Simulation summary

Cu$_9$SnRh$_2$ in Immm, no. 71 by r2SCAN meta-GGA -> computed band gap 0.00 eV
W$_2$SnP in P4mm, no. 99 by HSEsol -> computed band gap 0.00 eV
Ti$_3$Ag$_2$Ga in P4/mmm, no. 123 by DFT (PBEsol) -> computed band gap 0.00 eV
IrCu$_3$ in Pmm2, no. 25 by AM05 -> computed band gap 0.00 eV